- Ca4LaSe5 (#139), V_{Se}⁰ (next to 2 Ca and 4 La), pure-element reservoirs, 30-atom supercell: HSE06 (remark: doubtful: it includes the strain energy of another functional's geometry) defect formation enthalpy ΔHf 5.0 eV
- ordered Cd0.375Zn0.625S0.625Se0.375 (#1), V_{Se}⁰ (next to 4 Zn), pure-element reservoirs, 32-atom supercell: HSE06 defect formation enthalpy ΔHf 4.0 eV
- Nb13Au3 (#47), Au_{Nb}⁰ (site 3 of 6), niobium-rich, 32 atoms/cell: PET-OMat-S (machine-learned potential) defect formation enthalpy ΔHf 0.6 eV
- Al7As6Sb (R3m), neutral H interstitial, 42-atom cell, from the pure elements: AM05 (remark: doubtful: it includes the strain energy of another functional's geometry) defect formation enthalpy ΔHf 1.2 eV
- ordered In0.75Al0.25P0.5Sb0.5 (#42), V_{Sb}⁰, pure-element reservoirs, 32-atom supercell: optB88-vdW (remark: doubtful: it includes the strain energy of another functional's geometry) defect formation enthalpy ΔHf 1.5 eV
- TaSn2S4Se2 (P-3m1), neutral Ta vacancy, 36-atom cell, from the pure elements: rVV10 defect formation enthalpy ΔHf 2.8 eV
- Ca2AgCu4As3 (#115), V_{As}⁰ (4-fold site), pure-element reservoirs, 30-atom supercell: HSE06 (remark: doubtful: it includes the strain energy of another functional's geometry) defect formation enthalpy ΔHf 2.2 eV
- Pt3Pd4Au (#12), V_{Pd}⁰ (next to 3 Au, 4 Pd and 5 Pt), pure-element reservoirs, 32-atom supercell: TM (remark: doubtful: it includes the strain energy of another functional's geometry) defect formation enthalpy ΔHf 1.6 eV
- CdSn7O8 (#25), V_{Sn}⁰ (site 3 of 4), pure-element reservoirs, 32-atom supercell: rVV10 defect formation enthalpy ΔHf 2.6 eV
- Zr5C3N2 (#166), V_{Zr}⁰ (site 2 of 3), pure-element reservoirs, 40-atom supercell: LDA (remark: doubtful: it includes the strain energy of another functional's geometry) defect formation enthalpy ΔHf 6.9 eV
- Ca3Mg2Al (P2/m), neutral Mg-on-Al antisite, 48-atom cell, from the pure elements: PBEsol defect formation enthalpy ΔHf 0.2 eV
- GaAl5As6 (#3), V_{As}⁰ (next to 3 Al and 1 Ga), pure-element reservoirs, 24-atom supercell: N12 (remark: doubtful: it includes the strain energy of another functional's geometry) defect formation enthalpy ΔHf 4.0 eV